Calculated properties

hydroxylated α-Al2O3(1-102) substrate with 4.1 × 10¹⁴ terminal and 4.1 × 10¹⁴ bridging OH groups per cm², Cl atom (bonded to Hf, and to Al of the surface; accepting an H bond from O; one of 2 alike) of intact adsorbed HfCl4, coverage 0.82 per nm² | r2SCAN on r2SCAN+rVV10 geometries (remark: a bond of the surface opens) | Bader charge of Cl (ground state): -0.74 e | Bader charge of Cl (with the core hole, counting its charge): -0.02 e | adsorbate's gain of Bader electrons with the core hole (which overstates the charge transfer): 0.19 | range of the initial-state Cl 2p3/2 shifts over the like atoms (highest less lowest): 0.15 eV
bare wurtzite ZnO(10-10) surface, Cl atom (in ClF2; bonded to 2 F, and to O of the surface) of reacted ClF3 (split into ClF2 (on O and Zn) and F (on Zn)), coverage 0.75 per nm² | r2SCAN on r2SCAN+rVV10 geometries (remark: other products may be lower; less sure, as electrons probably drifted into a level that the hole pulls down) | Bader charge of Cl (with the core hole, counting its charge): 0.99 e | adsorbate's gain of Bader electrons with the core hole (which overstates the charge transfer): 1.08